rev-vdW-DF2 predicts that the band of the Si-O stretch of OH bonded to Si (mixed with the motion of the slab's own bonds; the higher in wavenumber of 2 such; one mode per cell) at the reacting site after the step O-H* + SiMe2(NMe2)2 → O-SiMe(NMe2)2* + CH4 on Q³ α-cristobalite SiO2(101) surface (4.9 SiOH nm⁻²) (cell area 1.6 nm²) (remark: the product may have lower forms) has a mean bond length ⟨r⟩ of the stretching bonds of 1.632 Å. r2SCAN meta-GGA gives a Si dangling bond (backed by three N) with P in place of the Si near the interface of SiO2 on Si3N4 (2.0 Å into the amorphous Si3N4 from interface 1) (remark: one site in one model; one charge is only metastable; the glass itself may hold the carrier; the same calculation in HSE06 missed its lab check) a (+1/0) charge transition level above the a-Si3N4 VBM of -0.34 eV.